Computed values

At the r2SCAN level, the (110) facet of Y5Ru4Ga (P4/mmm) (thickness t = 9.6 Å) (remark: doubtful) shows a DOS within ~0.2 eV of E_F of 0.762 states/eV per atom. At the r2SCAN level, the (100) facet of NbWMo4 (Cmm2) (thickness t = 6.3 Å) shows a DOS within ~0.2 eV of E_F of 0.925 states/eV per atom. According to LDA, SnTe2 (P-3m1) has a DOS within ~0.2 eV of E_F of 0.549 states/eV per atom and an average Fermi velocity of 9.313 10⁵ m/s. According to SCAN+rVV10, Mg2ZrTi (P4mm) has a DOS within ~0.2 eV of E_F of 0.602 states/eV per atom and an average Fermi velocity of 3.351 10⁵ m/s. According to r2SCAN, Nb5Ru3 (P4/mmm) has a DOS within ~0.2 eV of E_F of 1.075 states/eV per atom. At the PBEsol level, the (110) facet of ordered Sr0.5Ca2.5Zn2 (P4/mmm) (thickness t = 10.4 Å) (remark: doubtful) shows a DOS within ~0.2 eV of E_F of 0.982 states/eV per atom. According to HSE06, the (11-20) facet of ordered HfSb0.5As0.25P0.25 (P-3m1) (thickness t = 5.7 Å) has a DOS within ~0.2 eV of E_F of 0.244 states/eV per atom. According to r2SCAN+rVV10, the (11-20) facet of FeNi6 (R-3) (thickness t = 9.8 Å) has a DOS within ~0.2 eV of E_F of 0.997 states/eV per atom, a spin polarization near the Fermi level of -69.99 % and a maximum spin magnetic moment on a single atom of 3.214 μB.